{"compound": "HBr/SrO-terminated tetragonal SrTiO3(001) (clean)", "system": "coverage 0.83 per nm², reacted: split into Br (on Sr) and H (on O), 1 Br-H bond opened", "method": "HSE06-D3//r2SCAN+rVV10", "remark": "not checked against measurements; the real surface's reconstruction is left out; other products may be lower", "reactive adsorption energy E_ads vs. gas-phase adsorbate (more negative = stronger binding) [eV]": -3.05}
{"compound": "trisilylamine adsorbed on bare bixbyite In2O3(111)", "system": "coverage 0.56 per nm², reacted: split into Si3NH7 (on In and O), H (on O) and H (on In), 2 Si-H bonds opened", "method": "RPBE-D3//r2SCAN+rVV10", "remark": "not checked against measurements; electrons probably enter the slab's conduction band, so it's sensitive to the cell and method; other products may be lower", "reactive adsorption energy E_ads vs. gas-phase adsorbate (more negative = stronger binding) [eV]": -2.46}